Computed values

We ran r2SCAN meta-GGA on Mo on Si's site at the Si core of the 90° Shockley partial in SiC (F-43m) (Burgers vector 1/6⟨112⟩, line along ⟨110⟩, glide plane (111), core structure: glide set, with the double-period reconstruction, one defect per 12.3 Å of line) (remark: this method missed its lab check in Si) and found that its binding energy to the dislocation (positive = attractive) at a Fermi level 0.52 eV above the VBM is 1.04 eV and its binding energy to the dislocation (positive = attractive) at a Fermi level 1.72 eV above the VBM is 1.08 eV.